DFT-r2SCAN predicts that Bi substituting for Mg in BaMgH4 [Cmcm] (1 in 8) has a total spin moment per cell of 1 μB. DFT-r2SCAN gives a neutral Ge-on-Ca antisite in Ca2RuNiGe2 [P-4m2] (24-atom cell, from the pure elements) a defect formation energy of 1.6 eV. HISS gives the (100) surface of TlNbOF4 [C2] (9.3 Å film) a calculated minimum direct band gap of 6.192 eV. HSE06+D3(BJ) gives a neutral missing Se atom (V_Se) (6-fold site) in Sb₆Se₄Te₅ [P1̄] (30-atom cell) a calculated maximum gap around the Fermi energy of 0.492 eV and a calculated HOMO-LUMO gap of 0.492 eV. SevenNet-l3i5 (machine-learned potential) predicts that a neutral H interstitial in LaCu5 [F-43m] (24-atom cell, La-rich) has a defect formation energy of -0.3 eV. MACE-MPA-0 (machine-learned potential) predicts that AgCu₇(100) surface [I4/mmm] (5.5 Å film) has an E_surf of 1.3 J/m^2. PET-OMat-S (machine-learned potential) gives a Zr-for-Ga substitution (Zr_Ga) in zincblende gallium mononitride [F4̄3m] (1 in 16) a ΔE_sub of -1.3 eV. DFT-r2SCAN gives ordered Cs₀.₅Li₀.₅Cl(100) surface [P4/nmm] (12.1 Å film) a calculated minimum direct band gap of 5.642 eV. DFT-r2SCAN predicts that SrCu₂O₂ [I4₁/amd] has a mean atomic volume of 15 Å³ per atom. DFT-PBEsol gives PrAl₂Si₂ [P3̄m1] a calculated electronic band gap of 0.0 eV. DFT-r2SCAN gives a neutral missing P atom (V_P) (6-fold site) in ScRu₆P₄ [P6̄m2] (33-atom cell) a N(E) within ~0.4 eV of E_F of 0.541 states/eV per atom. DFT-r2SCAN predicts that an Ir-for-Zn substitution (Ir_Zn) in gahnite (zinc aluminate) (1 in 8) has a cell parameter a of 8.116 angstrom, a mean dopant-site bond length (CN = 4) of 2.076 angstrom and a change in cell volume per atom of 1.372 %. optB86b-vdW gives Mg₂Ga(0001) surface [P6₃/mmc] (14.4 Å film) an E_surf of 0.7 J/m^2. DFT-r2SCAN predicts that Cd₂Cu₃Si [P6₃/mmc] has a mean atomic volume of 15 Å³ per atom. PET-OMat-S (machine-learned potential) predicts that an In-for-Cu substitution (In_Cu) in chalcopyrite CuBSe₂ (1 in 10) has a ΔE_sub of 2.2 eV. EV93 predicts that KUF₆(112̄0) surface [R3̄] (7.7 Å film) has a net magnetization of 0.1 Bohr magnetons per atom. vdW-DF3-opt1 predicts that La2Cu2O5 [Pbam] has a N(E) within ~0.4 eV of E_F of 0.243 states/eV per atom. DFT-r2SCAN predicts that Zr₂Sn(100) surface [P4/nmm] (4.1 Å film) has an average nearest-neighbor distance ⟨d_NN⟩ of 2.906 angstrom, a height difference between the highest and lowest nuclei in the film of 2.488 angstrom and a separation of the closest pair of atoms of 2.884 angstrom. DFT-r2SCAN gives the neutral H interstitial (Hᵢ) in ordered Ga₀.₇₅Al₀.₂₅As₀.₅Sb₀.₅ [P1] (32-atom cell, from the pure elements) a defect formation energy of 1.4 eV. DFT-HSE06 predicts that Ge4S2SeTe [R3m] has a mean atomic volume of 23 Å³ per atom. DFT-PBEsol gives the (100) surface of Rb2VF2Br4 [I4/mmm] (11.2 Å film) a largest atomic spin magnetic moment of 0.940 μB. PBEsol+DMFT predicts that Ba₂La₂CoTe₂O₁₂ [R3̄] has a largest paramagnetic-state d-shell local moment at long times of 2.847 μB and a largest instantaneous d-shell magnetic moment of 2.877 μB. DFT-PBEsol predicts that a thin film exposing the (100) face of Pt₂Pd₂Sn (about 9 Å thick ({100} on the underlying tetragonal axes)) has an E_vac − E_F of 4.9 eV. DFT-HSE06 gives a P-for-S substitution (P_S) (site 1 of 4) in SnMoS₂Se₂ [P1] (1 in 12) (remark: doubtful: it includes the strain energy of another functional's geometry) a ΔE_sub of 0.3 eV.